Computed values

formula, symmetry, system, functional, remark, result
Cu2Ta4O11, C2/c, -, HSE06, -, magnetic moment per atom 0.0 μB per atom
K3Rh9In3Sn8, R-3m, -, r2SCAN+rVV10, -, incompressibility 47 GPa
Sc3ZnC, Pm-3m, (310) surface plane, r2SCAN, -, work function 3.2 eV
pyrochlore Sm2Ti2O7, -, -, r2SCAN, 4f moments left out, magnetic moment per atom 0.0 μB per atom